DFT-PBE predicts that MoReS4 (P-6m2) (remark: doubtful: it includes the strain energy of another functional's geometry) has a formation energy of -0.59 eV/atom.
HSEsol gives As3GaIn2 (P3m1) a computed smallest direct gap of 0.253 eV.
DFT-PBEsol gives anatase TiO2 (I41/amd) (-1.5% biaxial strain in the (001) plane) an energy relative to the unstrained cell of 4.514 meV/atom and a mean in-plane stress, positive in tension of -4.086 GPa.
DFT-PBEsol predicts that MoO8TaV (P1) has a volume of 13.2 Å³/atom.
DFT-PBEsol predicts that Ba3O9Ti2Zr (Amm2) has a formation energy of -3.31 eV/atom.
DFT (r2SCAN) predicts that CaF2-type NiSi2 has a density of states at the Fermi level of 0.268 states/eV per atom and a mean Fermi velocity of 6.729 10⁵ m/s.
DFT-PBE gives FeMnNiO4 (Imma) a density of states within about 0.4 eV of the Fermi level of 0.329 states/eV per atom and a largest spin moment on one atom of 3.166 μB.
DFT (LDA) gives PtSe4Ta (C2/m) (at 3 GPa) a computed band gap of 0.00 eV.
PBE+D3(BJ) gives O2PbSn (P4mm) (+2% uniaxial strain along [001]) a volume of 18.9 Å³/atom.
RPBE+D3 predicts that epsilon-InSe (P-6m2) (-1.6% biaxial strain in the (0001) plane) has a volume of 29.7 Å³/atom.
HSE06@PBE predicts that Ge2O6Sn (C2) has a computed band gap of 4.46 eV.
PBE+D3(BJ) predicts that CuGaS2 (P4/mmm) (-2.4% uniaxial strain along [001]) has a mean transverse strain of 0.542 %.
DFT-PBE gives AlAs5In4PTi (Cm) (remark: doubtful) a density of states within about 0.4 eV of the Fermi level of 0.288 states/eV per atom and a spin polarisation near the Fermi level of 77.28 %.
DFT-PBE predicts that Fe2Ni5Pt (Pmmm) (-2% biaxial strain in the (001) plane) has a density of states within about 0.2 eV of the Fermi level of 0.821 states/eV per atom, a spin polarisation near the Fermi level of -58.03 %, a largest spin moment on one atom of 2.946 μB, an energy relative to the unstrained cell of 8.514 meV/atom and a mean in-plane stress, positive in tension of -5.744 GPa.
PBE+U gives Fe5Gd2Si8 (P-3m1) a largest spin moment on one atom of 6.910 μB.
DFT-PBE predicts that AlGa3O6 (R3) (-1.5% biaxial strain in the (0001) plane) has a lowest optical phonon at the zone centre (negative if imaginary) of 161.3 cm⁻¹, a mean electronic relative permittivity of 4.047, a long-wavelength refractive index (mean over directions) of 2.012 and a birefringence (extraordinary less ordinary index) of -0.008.
DFT-PBE gives a sheet of Ca2FeO3Cl (+2% biaxial strain in its plane) a largest spin moment on one atom of 3.517 μB and a mean in-plane stress, positive in tension of 5.033 N/m.
DFT-PBE gives Al2N3Y (P-3m1) a static dielectric constant of 38.7.
DFT-PBE gives NbSi4TaTi2 (Pmmm) (at 2.5 GPa) a density of states within about 0.2 eV of the Fermi level of 0.535 states/eV per atom.
r²SCAN+D3(BJ) predicts that AlClInP (R3m) (remark: doubtful: it includes the strain energy of another functional's geometry) has a formation energy of -0.64 eV/atom.
hybrid DFT (HSE06) predicts that Bi2GeS2Te2 (Cm) has a computed band gap of 0.49 eV.
LAK gives Ba2MgIrO6 (Fm-3m) a net magnetic moment of 0.30 μB/atom.
revPBE gives HfNbSi4Ti2 (Pmm2) (on the lattice of Ti2NbVSi4) a density of states within about 0.2 eV of the Fermi level of 0.511 states/eV per atom.
hybrid DFT (HSE06) gives Br4Cr4OS3 (Pmm2) a largest spin moment on one atom of 3.126 μB.
DFT-PBE predicts that NiRh4Al5 (P4/m) has a density of states within about 0.2 eV of the Fermi level of 0.409 states/eV per atom.
PBE+U predicts that Re6Co2PbO18 (R-3m) has a lattice constant a of 10.63 Å and a lattice constant c of 11.34 Å.
DFT-PBE gives Ni4N (Pm-3m) a formation energy of 0.09 eV/atom.
rigid-ion Morse (force field) predicts that GeO8SiSn2 (Pmmm) (+1% biaxial strain in the (001) plane) has an energy relative to the unstrained cell of 3.655 meV/atom and a mean in-plane stress, positive in tension of 5.513 GPa.
mBJ gives Ca2NbO6Sc (P4/mmm) (at 1.5 GPa) a computed smallest direct gap of 2.325 eV.
DFT-PBEsol predicts that B2InN3 (P3m1) has a volume of 8.7 Å³/atom.
DFT-PBEsol predicts that NaPd3 (I4/mmm) (+3% biaxial strain in the (001) plane) has a lattice constant a of 4.059 Å, a lattice constant c of 7.582 Å, a density of 9.101 g/cm³, a mean distance to the nearest neighbour of 2.777 Å, a shortest distance from Pd to its first shell of neighbours of 2.777 Å and a longest distance from Pd to its first shell of neighbours of 2.870 Å.
hybrid DFT (HSE06) predicts that BN (Fmm2) (at 3 GPa) has a computed band gap of 4.21 eV. Measurements on BN (hexagonal, P63/mmc) at ambient pressure find a band gap of 5.97 eV (bulk).